Ga2CS in P3m1, +1.2% biaxial strain in the (10-10) plane by PBEsol → E(ε) − E(0) 2.479 meV per atom, average in-plane stress (tensile positive) 2.238 GPa
ordered InSe0.5S0.5 in #160, -1.5% uniaxial strain along [0001] by LDA → E(ε) − E(0) 0.924 meV per atom, longitudinal stress in uniaxial tension (+) or compression (−) -0.549 GPa
B1 lithium fluoride, +0.5% uniaxial strain along [001] by MACE-MPA-0 (machine-learned potential) → E(ε) − E(0) 0.059 meV per atom, longitudinal stress in uniaxial tension (+) or compression (−) 0.450 GPa
gallium monosulfide, two-dimensional (2D) nanosheet, +1% uniaxial strain in its plane, at right angles to a shortest lattice vector, other dimensions held by PBE → E(ε) − E(0) 0.615 meV per atom, σ2D (uniaxial, tensile positive) 0.817 N/m
CdMgSn2O6 in #146, -2.4% biaxial strain in the (11-20) plane by r2SCAN+D3(BJ) (remark: doubtful: it includes the strain energy of another functional's geometry) → E(ε) − E(0) -3.729 meV per atom
NbCrN2 in #123, +3% uniaxial strain along [100] by PBEsol (remark: doubtful) → E(ε) − E(0) 10.32 meV per atom
t-zirconium(IV) oxide, -4.5% biaxial strain in the (100) plane, other dimensions held by rigid-ion Morse (force field) (remark: doubtful) → E(ε) − E(0) 116.0 meV per atom, average in-plane stress (tensile positive) -42.55 GPa
LuCuSn in #186, +0.8% biaxial strain in the (10-10) plane by PET-OMAD-S (machine-learned potential) → E(ε) − E(0) 1.076 meV per atom, average in-plane stress (tensile positive) 1.075 GPa
InAlN2 in P3m1, +0.75% uniaxial strain along [0001] by CHGNet 0.3.0+D3(BJ) (machine-learned potential) → E(ε) − E(0) 0.416 meV per atom, longitudinal stress in uniaxial tension (+) or compression (−) 1.290 GPa
ordered Hf0.5Zr0.5S2 in #164, -2.4% uniaxial strain along [1-100], other dimensions held by PET-OMat-S+D3(BJ) (machine-learned potential) → E(ε) − E(0) 5.269 meV per atom, longitudinal stress in uniaxial tension (+) or compression (−) -3.425 GPa
α-LiAlO2 in R-3m, +0.5% biaxial strain in the (11-20) plane by rigid-ion Morse (force field) → E(ε) − E(0) 0.453 meV per atom, average in-plane stress (tensile positive) 1.808 GPa
Sr4HgCdGe2 in #166, -2% biaxial strain in the (11-20) plane by PBEsol → E(ε) − E(0) 6.420 meV per atom, average in-plane stress (tensile positive) -1.801 GPa
In2Ga2P3As in #25, -1% uniaxial strain along [100] by PET-OMAD-S (machine-learned potential) → E(ε) − E(0) 0.669 meV per atom, longitudinal stress in uniaxial tension (+) or compression (−) -0.923 GPa
BaSrZr2O6 in #38, -0.75% uniaxial strain along [010] by MACE-MPA-0 (machine-learned potential) → E(ε) − E(0) 0.540 meV per atom, longitudinal stress in uniaxial tension (+) or compression (−) -1.528 GPa
Na4AsBr in I4/mmm, -3% biaxial strain in the (001) plane by vdW-DF-C09 → E(ε) − E(0) 7.074 meV per atom, average in-plane stress (tensile positive) -1.391 GPa
Ga6Al2P7As in #156, +2.25% biaxial strain in the (0001) plane by PET-OMat-S (machine-learned potential) → E(ε) − E(0) 11.54 meV per atom, average in-plane stress (tensile positive) 3.673 GPa
Fe2CoAl in P4/mmm, +1.5% shear strain between [110] and [001] by MACE-MPA-0 (machine-learned potential) (remark: doubtful: it relaxed to a cell whose proportions differ from the given one's by over 8%) → E(ε) − E(0) 1.147 meV per atom, shear component of the stress tensor 2.043 GPa
Fe5CoNi4 in P2/m, +0.5% biaxial strain in the (001) plane by PET-OMat-S (machine-learned potential) → E(ε) − E(0) 0.628 meV per atom, average in-plane stress (tensile positive) 1.755 GPa
FeNiSi2O6 in R-3, +2% biaxial strain in the (0001) plane by MACE-MPA-0 (machine-learned potential) → E(ε) − E(0) 7.223 meV per atom, average in-plane stress (tensile positive) 5.088 GPa
BaSrHfTiO6 in #129, -1.5% biaxial strain in the (001) plane by r²SCAN → E(ε) − E(0) 7.526 meV per atom, average in-plane stress (tensile positive) -6.216 GPa
SrPbZrTiO6 in #216, +2.4% biaxial strain in the (001) plane by PBE → E(ε) − E(0) 14.55 meV per atom, average in-plane stress (tensile positive) 6.977 GPa
tetragonal perovskite barium metatitanate, -0.5% biaxial strain in the (001) plane by PW91 → E(ε) − E(0) 0.532 meV per atom, average in-plane stress (tensile positive) -1.171 GPa
Ta2W in #69, -0.75% uniaxial strain along [100] by PET-OMAD-S (machine-learned potential) → E(ε) − E(0) 0.399 meV per atom, longitudinal stress in uniaxial tension (+) or compression (−) -1.028 GPa
beta-Ag2Te in P21/c, +4.5% shear strain between [010] and [100] by PBE → E(ε) − E(0) 2.297 meV per atom, shear component of the stress tensor 0.697 GPa
Pt2Si in I4/mmm, +1.2% uniaxial strain along [100] by CHGNet 0.3.0 (machine-learned potential) (remark: doubtful) → E(ε) − E(0) 0.615 meV per atom, longitudinal stress in uniaxial tension (+) or compression (−) 1.152 GPa
TiTa2Si6 in #21, -1% uniaxial strain along [010] by PET-MAD-S 1.6 (machine-learned potential) → E(ε) − E(0) 1.359 meV per atom, longitudinal stress in uniaxial tension (+) or compression (−) -3.072 GPa
ordered Ge0.25Si0.75 in #63, +4.5% uniaxial strain along [001], other dimensions held by Tersoff (force field) → E(ε) − E(0) 21.71 meV per atom, longitudinal stress in uniaxial tension (+) or compression (−) 7.294 GPa
spinel zinc indate, -1% biaxial strain in the (001) plane by MACE-MPA-0 (machine-learned potential) → E(ε) − E(0) 1.529 meV per atom, average in-plane stress (tensile positive) -1.863 GPa
ordered Ga0.5Al0.5N in #156, -0.75% uniaxial strain along [0001] by PBE → E(ε) − E(0) 0.676 meV per atom, longitudinal stress in uniaxial tension (+) or compression (−) -2.496 GPa
PtBrCl in #9, +1% biaxial strain in the (010) plane by rev-vdW-DF2 → E(ε) − E(0) 0.708 meV per atom, average in-plane stress (tensile positive) 0.550 GPa
ordered Hf0.5Ti0.5O2 in #31, +1.5% biaxial strain in the (001) plane by PBE → E(ε) − E(0) 2.546 meV per atom, average in-plane stress (tensile positive) 1.449 GPa
γ-trisilicon tetranitride in #227, -0.8% biaxial strain in the (110) plane by PBEsol → E(ε) − E(0) 2.666 meV per atom, average in-plane stress (tensile positive) -6.367 GPa